compound	space group	system	functional	remark	result
AlNiY3S7	P63	Cl_{S} defect (site 3 of 3), 1 in every 14 substituted	PBEsol	doubtful: two programs disagree under PBEsol	total magnetic moment per cell 3.001 μB; largest atomic spin magnetic moment 0.947 μB
BiAs2S4	P1	Ge substituting for Bi (site 1 of 2), 1 in 4	PBEsol	-	total magnetic moment per cell 0.999 μB; largest atomic spin magnetic moment 0.152 μB
TiAg3NaTe4	P-43m	Hg_{Ag} defect, 1 in every 12 substituted	r2SCAN+rVV10	-	total magnetic moment per cell 1 μB; largest atomic spin magnetic moment 0.495 μB
RbPS3	Immm	neutral V_{P} defect, simulation box of 40 atoms	r2SCAN	-	total magnetic moment per cell 1 μB; largest atomic spin magnetic moment 0.243 μB
Cd7ZnS2Se6	Pm	As substituting for S (next to 3 Cd and 1 Zn), 1 in 4	r2SCAN+D3(BJ)-ATM	doubtful	total magnetic moment per cell 0.351 μB; largest atomic spin magnetic moment 0.110 μB
ordered GaP0.75As0.25	Cmc21	neutral V_{As} defect, simulation box of 32 atoms	LDA	doubtful	total magnetic moment per cell 0.454 μB; largest atomic spin magnetic moment 0.107 μB
HfTiMoCo	F-43m	Fe substituting for Co, 1 in 8	PBEsol	doubtful	total magnetic moment per cell 1.956 μB
ScCr2AlO6	R3	neutral Sc interstitial, 40-atom cell	LDA+U	-	total magnetic moment per cell 25 μB; largest atomic spin magnetic moment 3.078 μB